With r2SCAN-D4/SMD//B3LYP-D4 with no outer waters, we obtain for the aqueous conversion of [Sn(C2H4NO2)(OH)3(H2O)] (distorted octahedral, singlet, ligand bound by 1 amine N and 1 carboxyl O) to [Sn(C2H4NO2)(OH)3] (trigonal bipyramidal, singlet, ligand bound by 1 amine N and 1 carboxyl O) (balanced by liquid water; ligand, in any protonation state: glycinate) (remark: not checked against measurements) a standard-state Gibbs free energy change (25 °C) of 21.1 kJ mol⁻¹.